At the PET-MAD-S 1.6 (machine-learned potential) level, Ti5AlPb2 (I4/mcm) shows an elastic stiffness constant C44 of 40.25 GPa, a Voigt-Reuss-Hill Poisson ratio ν_VRH of 0.281, a v_L (polycrystal) of 4.641 km s⁻¹, a polycrystalline shear wave velocity of 2.563 km s⁻¹ and an elastic Debye temperature θ_D of 320.9 K. According to MACE-MPA-0 (machine-learned potential), Ba3 Ge2 O2 Sr3 (R3̄m) has an elastic stiffness constant C44 of 30.31 GPa, a highest Γ-point phonon frequency of the simulation cell of 304.8 cm⁻¹, a Voigt-Reuss-Hill Poisson ratio ν_VRH of 0.227, a v_L (polycrystal) of 4.133 km s⁻¹, a polycrystalline shear wave velocity of 2.456 km s⁻¹ and an elastic Debye temperature θ_D of 264.8 K. According to HSE06, tetragonal Y₂Ge₂O₇ has an elastic stiffness constant C44 of 44.79 GPa, a Voigt-Reuss-Hill Poisson ratio ν_VRH of 0.313, a v_L (polycrystal) of 6.773 km s⁻¹, a polycrystalline shear wave velocity of 3.536 km s⁻¹ and an elastic Debye temperature θ_D of 499.9 K. According to PET-MAD-S 1.6 (machine-learned potential), S1 Sb4 Sc5 (I4/mmm) has an elastic stiffness constant C44 of 22.75 GPa, a Voigt-Reuss-Hill Poisson ratio ν_VRH of 0.276, a v_L (polycrystal) of 4.743 km s⁻¹, a polycrystalline shear wave velocity of 2.637 km s⁻¹ and an elastic Debye temperature θ_D of 302.7 K. According to PET-OMat-S (machine-learned potential), Ta3Ti2Ru7 (P-3m1) has an elastic stiffness constant C44 of 18.29 GPa, a highest Γ-point phonon frequency of the simulation cell of 316.4 cm⁻¹, a Voigt-Reuss-Hill Poisson ratio ν_VRH of 0.414, a v_L (polycrystal) of 4.929 km s⁻¹, a polycrystalline shear wave velocity of 1.885 km s⁻¹ and an elastic Debye temperature θ_D of 253.4 K. According to PET-OMat-S (machine-learned potential), Ru1 V1 W1 (P4/nmm) has an elastic stiffness constant C44 of 88.26 GPa, a Voigt-Reuss-Hill Poisson ratio ν_VRH of 0.328, a v_L (polycrystal) of 5.344 km s⁻¹, a polycrystalline shear wave velocity of 2.706 km s⁻¹ and an elastic Debye temperature θ_D of 369.7 K. According to SevenNet-l3i5 (machine-learned potential), Ag2 In1 Y3 (P4/mmm) has an elastic stiffness constant C44 of 27.48 GPa, a Voigt-Reuss-Hill Poisson ratio ν_VRH of 0.358, a v_L (polycrystal) of 3.676 km s⁻¹, a polycrystalline shear wave velocity of 1.729 km s⁻¹ and an elastic Debye temperature θ_D of 197.5 K. According to EAM (force field), Zr4Al (I4/m) has an elastic stiffness constant C44 of 39.95 GPa, a Voigt-Reuss-Hill Poisson ratio ν_VRH of 0.384, a v_L (polycrystal) of 4.465 km s⁻¹, a polycrystalline shear wave velocity of 1.935 km s⁻¹ and an elastic Debye temperature θ_D of 230.3 K.